First-principles data

Calculations on Al(CH3)2 adsorbed on Al/Ni-terminated NiAl(110) with rev-vdW-DF2 yield a minimum adsorbate–surface Al–Ni distance of 2.54 angstrom, a minimum Al(ads)-Al(surf) bond distance of 2.91 angstrom, an Al–C bond distance in the adsorbate of 1.99 angstrom and a C–H bond distance in the adsorbate of 1.10 angstrom.